{"compound": "Ag6Al6LaY2", "space_group": "Fmmm", "method": "TM", "DOS near EF (about ±0.4 eV) [states/eV per atom]": 0.522}
{"compound": "Ag3BaIn4", "space_group": "P4/mmm", "system": "Al on the In site, dopant: Al, 25%", "method": "HSE12s", "DOS near EF (about ±0.4 eV) [states/eV per atom]": 0.400}
{"compound": "BiO2Y2", "space_group": "I4/mmm", "system": "Ge on the Bi site, substitution level 1/5", "method": "r2SCAN", "DOS near EF (about ±0.4 eV) [states/eV per atom]": 0.151}
{"compound": "NiAs-type AlP", "space_group": "P63/mmc", "system": "(11-20) surface, 10.7 Å film", "method": "PBEsol", "DOS near EF (about ±0.4 eV) [states/eV per atom]": 0.207}
{"compound": "Al3Cu8Ni", "space_group": "C2", "system": "Au on the Cu site (site 5 of 5), substitution level 1/32", "method": "r2SCAN", "DOS near EF (about ±0.4 eV) [states/eV per atom]": 0.339}
{"compound": "Cu4P2Y", "space_group": "P42/mnm", "method": "r2SCAN+SOC", "DOS near EF (about ±0.4 eV) [states/eV per atom]": 0.238}
{"compound": "EuMg2Sb2", "space_group": "P-3m1", "system": "Y substituting for Eu, 1 in 6", "method": "PBEsol", "remark": "doubtful", "DOS near EF (about ±0.4 eV) [states/eV per atom]": 1.015}
{"compound": "Heusler Pd2ScSn", "space_group": "Fm-3m", "system": "W on the Sc site, substitution level 1/8", "method": "r2SCAN+SOC", "DOS near EF (about ±0.4 eV) [states/eV per atom]": 0.434}